DFT results

Task: estimate the r2SCANh, of the electrons alone, at long wavelengths result for tetragonal Cs7Lu3Ga4HfO16 [No. 81].
Answer: refraction index 1.721 and birefringence Δn 0.000

Q: What does r2SCAN0, of the electrons alone, at long wavelengths give for cubic Ba2Si5O12 [No. 198]?
A: The refraction index is 1.719 and the birefringence Δn is 0.000.